Si (Fd-3m), Ag interstitial at the 90° Shockley partial dislocation, Burgers vector 1/6⟨112⟩, line along ⟨110⟩, glide plane (111), core structure: glide set, with the single-period reconstruction, one defect per 15.4 Å of line
functional: r2SCAN meta-GGA
dNN(Ag) at the dislocation core, q = +1: 2.54 Å
net atomic charge of Ag at the dislocation core from Löwdin population analysis, charge state +1: 0.80 e
separation between the most favourable binding site and the centre of the dislocation core in charge state +1: 3.2 Å
excess Voronoi cell volume in the defect-free core at its preferred segregation site (charge state +1): 1.2 %